Calculated properties

1. ordered InP0.5As0.5 [R3m], (11-20) facet, t_film = 6.3 Å: PET-OMAD-S (machine-learned potential) surface energy γ 0.63 J m-2
2. ScAl5N6 [P31m]: PBE incompressibility 182 GPa
3. Cu2S, (001) film, about 8 Å thick: PBEsol valence band maximum below the vacuum level 4.69 eV
4. zinc-blende CdTe [F-43m], (110) facet, t_film = 6.9 Å: Stillinger-Weber (force field) (remark: doubtful: this method may have relaxed the cell to another structure than the given one) surface energy γ 0.59 J m-2
5. NaBi, film with its surfaces parallel to the (110) planes, approx. thickness: 12 Å, orientation: {100} (parent cubic basis), substitution: Ag for outermost Na: LDA (remark: doubtful) electronic DOS in a window of about ±0.2 eV centered on the Fermi energy 0.567 states/eV per atom
6. EuRh2As2 [I4/mmm]: r2SCAN electronic DOS in a window of about ±0.2 eV centered on the Fermi energy 0.721 states/eV per atom, DOS spin polarization near EF 22.75 %, maximum site-projected spin moment 6.470 μ_B
7. B1 ZnO: PBEsol maximum zone-centre vibrational frequency of the computational cell 454.5 cm^-1
8. Mg2ZnO3 [P-3m1], (10-10) facet, t_film = 10.4 Å: HSE06 CBM depth below vacuum 3.72 eV
9. MgZn4SSe4 [R3m], (11-20) facet, t_film = 8.1 Å: BLYP (remark: doubtful: it includes the strain energy of another functional's geometry) surface energy γ 0.31 J m-2
10. ordered W0.5Mo0.5, film with its surfaces parallel to the (001) planes, approx. thickness: 10 Å, orientation: {211} (parent cubic basis), substitution: Ge for outermost W: PBE electronic DOS in a window of about ±0.2 eV centered on the Fermi energy 0.531 states/eV per atom
11. Li5TlIn [R3m], (11-20) surface, 6.8 Å film: LDA (remark: doubtful) electronic DOS in a window of about ±0.2 eV centered on the Fermi energy 0.507 states/eV per atom
12. Nb2HfO6 [P4_2/mnm]: SevenNet-0 (machine-learned potential) atomic volume 12.5 Å³/atom
13. CeIr2Si2 [P4/nmm], neutral missing Si atom (v_Si) (4-fold site), cell size N_atoms = 30: LDA average outward displacement of the defect's nearest neighbors -0.176 Å, maximum host-atom displacement 0.186 Å
14. FePTe3, 2D sheet: RPBE valence band maximum below the vacuum level 4.63 eV
15. ordered Mg0.5Cd0.5Te [P3m1], Bi replacing Te (Bi_Te) (next to 3 Cd and 1 Mg), 1 of 18 replaced: HSEsol calculated largest Eg near the Fermi energy 1.072 eV, total spin moment ms of the cell 1 μ_B, maximum site-projected spin moment 0.362 μ_B
16. In2GaAlN4 [Cm]: PBE calculated lowest direct band-gap energy E_dir 0.748 eV